At the hybrid DFT (HSE06) level, Pb2(HF2)(PF6)F2 (P-1) shows a calculated band gap of 6.97 eV.
At the DFT code (PBEsol) level, Si: silicon with 1 N and 1 H added, and 3 Si removed, in charge state −2, structure 178d6b shows an energy from the start of -0.05 eV.
According to DFT-PBE, LuIr3(221) surface (Pm-3m) has a work function of 4.12 eV.
At the DFT-PBE level, Ni2PtBe2 (P4/nmm) (NM calculation) shows a density of 10.58 g/cm³, a cohesive energy of 4.92 eV/atom and a states at Fermi level of 0.58 per eV per atom.
At the r2SCAN+rVV10 level, Na3AlS3 (P21/c) shows a formation energy of -1.39 eV/atom.
According to DFT (r2SCAN), Mg2Ag (I4/mmm) has a net magnetic moment of 0.00 μB/atom.
According to our DFT code (r2SCAN, Freysoldt), threefold-coordinated oxygen vacancy adjacent to two La atoms in HfO2 at Δμ(O) = −2 eV has a depth of the first electron of 1.22 eV, a correlation energy U of 1.20 eV and a binding energy of 2.65 eV.
At the r2SCAN+rVV10 level, HfSnS4 (P-3m1) shows a density of 5.18 g/cm³, an energy above competing phases of 0 meV/atom and a cohesive energy of 4.91 eV/atom.
According to r2SCAN, with faces that PET-OMat relaxed and DFT didn't, Ag3Cd2 (P-3m1) (face: (0 0 1)) has a formation energy of a 5 nm particle, from slabs that a learned potential alone relaxed of 0.062 eV per atom.
According to our DFT code (PBE), Ni3Cu/Ni(111), 150 °C has a lowest exchange energy with the second layer of 0.14 eV, a CO adsorption energy of -1.96 eV, a C-O stretch of atop CO of 2037 cm⁻¹ and a CO coverage of 0.50 ML.
According to Quantum ESPRESSO (B86bPBE-XDM), the system GeH3I has a lattice energy of 63.0 kJ/mol, a molar volume of 52.6 cm³/mol and a density of 3.85 g/cm³.
According to DFT (r2SCAN), Ca5Pd2Ge (I4/mcm) (remark: the magnetic order is undecided) has a largest atomic moment of 0.05 μB, a magnetisation of 0.03 T and a size of the spin polarisation at Fermi level of 22 %.
According to hybrid DFT (HSE06), SrBe2H6 (I4/mmm) has a calculated band gap of 3.67 eV.
According to r2SCAN+rVV10, BaCN2 (Pnnm) has a volume of 19.1 Å³/atom.
At the DFT (r2SCAN) level, CaCuAs(001) surface (P4/nmm) shows a surface energy of 0.52 J/m2.
At the DFT (r2SCAN) level, delafossite YCuO2 (R-3m) (gap: HSE06, wavelength: 589, thickness: 500) shows a calculated Kane energy of the transition across the least direct gap of 2.48 eV.